DFT results

r²SCAN gives MnAl₄ in I4/m, tetragonal a depth of absorption at 30.4 nm by TDDFT of 80.1 nm, a depth of absorption at 58.4 nm by TDDFT of 69.5 nm, a reflectance at 30.4 nm by TDDFT of 0.18 % and a reflectance at 58.4 nm by TDDFT of 4.77 %.
r²SCAN gives UIr3B2 in P6/mmm a depth of absorption at 30.4 nm by TDDFT of 14.6 nm, a depth of absorption at 58.4 nm by TDDFT of 5.3 nm, a reflectance at 30.4 nm by TDDFT of 2.6 % and a reflectance at 58.4 nm by TDDFT of 20.8 %.
r²SCAN gives antiperovskite Ca₃TlN a depth of absorption at 30.4 nm by TDDFT of 16.9 nm, a depth of absorption at 58.4 nm by TDDFT of 37.6 nm, a reflectance at 30.4 nm by TDDFT of 1.38 % and a reflectance at 58.4 nm by TDDFT of 0.50 %.
r²SCAN predicts that TiMoN₂ in Pmmn, orthorhombic has a depth of absorption at 30.4 nm by TDDFT of 10.5 nm, a depth of absorption at 58.4 nm by TDDFT of 4.7 nm, a reflectance at 30.4 nm by TDDFT of 1.34 % and a reflectance at 58.4 nm by TDDFT of 23.2 %.
r²SCAN predicts that spinel LiTi₂O₄ has a depth of absorption at 30.4 nm by TDDFT of 11.6 nm, a depth of absorption at 58.4 nm by TDDFT of 9.6 nm, a reflectance at 30.4 nm by TDDFT of 1.11 % and a reflectance at 58.4 nm by TDDFT of 5.4 %.
r²SCAN predicts that UIr₂Si₂ in I4/mmm, tetragonal has a depth of absorption at 30.4 nm by TDDFT of 17.6 nm, a depth of absorption at 58.4 nm by TDDFT of 8.5 nm, a reflectance at 30.4 nm by TDDFT of 1.71 % and a reflectance at 58.4 nm by TDDFT of 14.6 %.
r²SCAN predicts that Ti4CN3 in R-3m has a depth of absorption at 30.4 nm by TDDFT of 12.3 nm, a depth of absorption at 58.4 nm by TDDFT of 5.4 nm, a reflectance at 30.4 nm by TDDFT of 1.17 % and a reflectance at 58.4 nm by TDDFT of 20.9 %.
r²SCAN gives V₅GaC₂ in Immm, orthorhombic a depth of absorption at 30.4 nm by TDDFT of 18.9 nm, a depth of absorption at 58.4 nm by TDDFT of 8.5 nm, a reflectance at 30.4 nm by TDDFT of 0.42 % and a reflectance at 58.4 nm by TDDFT of 19.7 %.
r²SCAN predicts that ErAuAl₄Ge₂ in R3̄m, rhombohedral has a depth of absorption at 30.4 nm by TDDFT of 23.1 nm, a depth of absorption at 58.4 nm by TDDFT of 46.6 nm, a reflectance at 30.4 nm by TDDFT of 0.49 % and a reflectance at 58.4 nm by TDDFT of 2.4 %.
r²SCAN predicts that τ-boride Co₂₀Al₃B₆ has a depth of absorption at 30.4 nm by TDDFT of 20.3 nm, a depth of absorption at 58.4 nm by TDDFT of 7.1 nm, a reflectance at 30.4 nm by TDDFT of 1.04 % and a reflectance at 58.4 nm by TDDFT of 20.5 %.
r²SCAN gives Co19Si8B4 in C2 a depth of absorption at 30.4 nm by TDDFT of 21.5 nm, a depth of absorption at 58.4 nm by TDDFT of 7.6 nm, a reflectance at 30.4 nm by TDDFT of 0.93 % and a reflectance at 58.4 nm by TDDFT of 25.0 %.
r²SCAN gives V₃B₂ in P4/mbm, tetragonal a depth of absorption at 30.4 nm by TDDFT of 21.0 nm, a depth of absorption at 58.4 nm by TDDFT of 6.9 nm, a reflectance at 30.4 nm by TDDFT of 0.33 % and a reflectance at 58.4 nm by TDDFT of 35.6 %.